DFT results

Q: What does optB86b-vdW on r2SCAN geometries give for vacancy-mediated migration of Ti in cubic cobalt disilicide (Fm3̄m, cubic) (substituting for Co, as a complex with a vacant Co site) (remark: the same calculation in r2SCAN missed its lab check; an upper bound)?
A: The diffusion activation energy at constant vacancy concentration is 1.14 eV.

Q: What does optB86b-vdW on r2SCAN geometries give for vacancy-mediated migration of Co in cubic hafnium(III) nitride (Fm3̄m, cubic) (substituting for N, as a complex with a vacant N site) (remark: the same calculation in r2SCAN missed its lab check)?
A: The diffusion activation energy at constant vacancy concentration is 2.86 eV.

Q: What does RPBE on r2SCAN geometries give for vacancy-mediated migration of Al in trigonal divanadium nitride (P3̄1m, trigonal) (substituting for V, as a complex with a vacant V site) (remark: the same calculation in r2SCAN missed its lab check)?
A: The diffusion activation energy at constant vacancy concentration is 2.38 eV.

Task: estimate the optB86b-vdW on r2SCAN geometries result for vacancy-mediated migration of W in tetragonal copper dialuminide (I4/mcm, tetragonal) (substituting for Al, as a complex with a vacant Al site) (remark: the same calculation in r2SCAN missed its lab check).
Answer: diffusion activation energy at constant vacancy concentration 0.88 eV